Calculated properties

Task: estimate the r²SCAN+rVV10 result for the etch step *WO2 + *Cl → WO2Cl(g) (the W is an adatom, and takes Cl from the terrace) on W(110) whose terrace holds 3.5 Cl atoms per nm² (surface area of 1.13 nm² per cell) (remark: not checked against measurements).
Answer: reaction energy excluding product desorption 0.48 eV

Task: estimate the r²SCAN ΔSCF result for a Ga atom (with a share of the trapped electrons; neighbours O at 1.87, 1.91 and 1.96 Å; nearest metal Zn at 2.61 Å; 1.46 Å from the defect) at an O vacancy (charge 0; the missing O was bonded to 1 In, 1 Ga and 1 Zn; nearest metals Ga at 1.5 Å, Zn at 1.7 Å, In at 2.1 Å, Ga at 2.8 Å and Ga at 3.3 Å) in amorphous InGaZnO4 of low density (5.53 g/cm³) (remark: not checked against measurements; a learned potential made the glass).
Answer: XPS chemical shift ΔE$_{b}$ of the Ga 2p level relative to its mean in the defect-free film -0.06 eV